Calculated properties

Formula & Space group & System & Method & Result & experiment \\
\hline
Bi$_{2}$SnZn & R3m & - & PBEsol & density of states within about 0.2 eV of the Fermi energy 0.158 states/eV per atom; Fermi velocity averaged over the Fermi surface 6.149 10⁵ m/s & - \\
Mg$_{2}$O$_{6}$TaY & P4/mmm & - & PBEsol & formation energy per atom -2.32 eV/atom & - \\
B2 AgMg & - & - & r2SCAN & elastic tensor component C$_{44}$ 55.01 GPa; polycrystalline Poisson's ratio ν (Hill average) 0.301; longitudinal wave velocity of the polycrystalline aggregate 4.340 km s⁻¹; S-wave velocity of the polycrystalline material 2.315 km s⁻¹; θ$_{D}$ from the mean sound velocity 294.0 K & C44 48 GPa (B2, single crystal, 298 K) \\
HfS$_{2}$Se$_{2}$Sn & - & nanosheet, uniaxially strained by +1.5% along a shortest lattice vector & PBE & calculated band-gap energy 0.00 eV & - \\
Ga$_{2}$InO$_{6}$Sc & R3 & - & PBEsol & electron effective mass m* 0.29 m_e & - \\
Ge$_{3}$KP$_{3}$ & Pmc2$_{1}$ & (001) biaxial strain, ε = -1.2% & LDA & E$_{strain}$ 1.919 meV atom⁻¹; average in-plane normal stress (+ tensile, − compressive) -1.014 GPa & - \\
tungsten disilicide & Fm$\bar{3}$m & - & PBE & density of states within about 0.2 eV of the Fermi energy 0.831 states/eV per atom; Fermi velocity averaged over the Fermi surface 4.621 10⁵ m/s; ΔE relative to P6222 791.4 meV atom⁻¹ & - \\
15R-silicon carbide & R3m & - & PBEsol & formation energy per atom -0.27 eV/atom & formation enthalpy -65.6 kJ/mol (15R, 298 K) \\